We ran DFT-HSE06 on a (100) film of La3B2N4 (about 7 Å thick, with Y for the outermost La) and found that its density of states N(E) averaged over approximately E_F ± 0.2 eV is 0.254 states/eV per atom. When VCo4Ni (C2/m, No. 12) is calculated with DFT-r2SCAN (remark: doubtful), the magnetic moment per atom is 0.91 μ_B/atom. When β-Sr2SiO4 (P21/c) is calculated with DD-r2SCANH, the calculated largest spacing between adjacent energy levels near the Fermi level is 7.969 eV and the calculated energy of the lowest unoccupied state relative to the highest occupied state is 7.969 eV. We ran HSEsol on the Cs2NaCrF6(110) surface (Fm-3m, No. 225) (12.2 Å film) and found that its calculated band gap is 5.03 eV. We ran DFT-r2SCAN on the NaAcPb2S4(100) surface (I4/mmm, No. 139) (14.8 Å film) and found that its specific surface energy is 0.38 J m-2. When Au_Ir in CoIrSi4 (P4/mmm, No. 123) (1 in 4) is calculated with BLYP, the density of states N(E) averaged over approximately E_F ± 0.4 eV is 0.275 states/eV per atom. When V_In^0 (next to 4 As) in AgIn3As2S2 (P-4m2, No. 115) (32-atom cell, from the pure elements) is calculated with DFT-HSE06 (remark: doubtful: it includes the strain energy of another functional's geometry), the formation enthalpy is 4.49 eV. When Pd2Ni2Zn3 (R-3m, No. 166) is calculated with r2SCAN+rVV10, the density of states N(E) averaged over approximately E_F ± 0.2 eV is 0.485 states/eV per atom. When the (100) surface of SrAg2SbAs (P4/nmm) (4.6 Å film) is calculated with DFT-HSE06 (remark: doubtful: it includes the strain energy of another functional's geometry), the specific surface energy is 0.56 J m-2. When the NaTbSe2(11-20) surface (R-3m, No. 166) (8.2 Å film) is calculated with DFT-PBEsol, the maximum local spin moment is 5.874 μB. We ran vdW-DF3-opt1 on the (010) surface of Sc2S3 (Fddd) (7.7 Å film) and found that its EA is 4.53 eV. When Vac_Ti^0 in TiVO4 (Pmc21, No. 26) (24-atom cell) is calculated with DFT (LDA), the cell spin magnetic moment is 0.000 μB and the maximum local spin moment is 0.000 μB.